Computed values

crystal; space group; theory; compression modulus [GPa]
WVKCs4O4F8; No. 25; DFT-r2SCAN; 26
Hf4Ta12InSe7; P4mm; r2SCAN+rVV10; 94
AlMgCaPN4; No. 144; DFT-r2SCAN; 159
fresnoite-type V3Rb2O8; -; DFT-r2SCAN; 42